Computed values

When a single Ru adatom on Ru(0001) with Zr in a quarter of its top layer is calculated with r²SCAN+rVV10 (remark: the added element's arrangement is assumed), the nearest Ru neighbor distance at the minimum-energy binding site is 2.40 Å, the Δz from the clean surface's topmost atom, at the most stable binding site is 1.35 Å, the Bader charge at the most stable site is -0.34 e and the adatom spin moment magnitude (Hirshfeld) at the preferred adsorption site is 0.88 Bohr magnetons.